Simulation summary

Q: What does DFT (r2SCAN) give for ScPd2ZnGa2 (P-3m1)?
A: The real permittivity ε′ at 633 nm is -11 and the imaginary part of the relative permittivity at 633 nm is 12.

Task: estimate the DFT (r2SCAN) result for ZrRh$_5$P (P4/mmm, tetragonal).
Answer: real permittivity ε′ at 633 nm 6.7 and imaginary part of the relative permittivity at 633 nm 20

Task: estimate the DFT (r2SCAN) result for Cs2Au2Cd3 (C2/m).
Answer: real permittivity ε′ at 633 nm -8.1 and imaginary part of the relative permittivity at 633 nm 8.0

Q: What does DFT (r2SCAN) give for LaAu4As (F-43m)?
A: The real permittivity ε′ at 633 nm is 4.1 and the imaginary part of the relative permittivity at 633 nm is 25.

Task: estimate the DFT (r2SCAN) result for CaAu8In2 (C2/m).
Answer: real permittivity ε′ at 633 nm -21 and imaginary part of the relative permittivity at 633 nm 17

Q: What does DFT (r2SCAN) give for Na$_2$Tl (C222$_1$, orthorhombic)?
A: The real permittivity ε′ at 633 nm is -11 and the imaginary part of the relative permittivity at 633 nm is 19.

Task: estimate the DFT (r2SCAN) result for HfTa$_4$Ir$_5$ (P4/mmm, tetragonal).
Answer: real permittivity ε′ at 633 nm 13 and imaginary part of the relative permittivity at 633 nm 14

Q: What does DFT (r2SCAN) give for Sc$_4$AuC$_2$S (P$\bar{6}$m2, hexagonal)?
A: The real permittivity ε′ at 633 nm is 19 and the imaginary part of the relative permittivity at 633 nm is 15.